Calculated properties

Within DFT-r2SCAN, germanium incorporated on the gallium sublattice in GaCu4Y5 [P4/mmm] (1 of 4 replaced) is found to have a D(E) averaged from about 0.4 eV below to about 0.4 eV above EF of 0.643 states/eV per atom. Within DFT-HSE06, hafnium incorporated on the platinum sublattice in damiaoite (In2Pt) (1 of 8 replaced) is found to have a D(E) averaged from about 0.4 eV below to about 0.4 eV above EF of 0.349 states/eV per atom. Within r²SCAN+SOC, WTa2S5Se [Cm] is found to have a D(E) averaged from about 0.4 eV below to about 0.4 eV above EF of 0.503 states/eV per atom. Within DFT-PBEsol, AlRuO4 [P2_1/c] is found to have a D(E) averaged from about 0.4 eV below to about 0.4 eV above EF of 0.559 states/eV per atom, a near-EF spin polarization of -18.02 % and a maximum atom-resolved spin moment of 0.397 μB.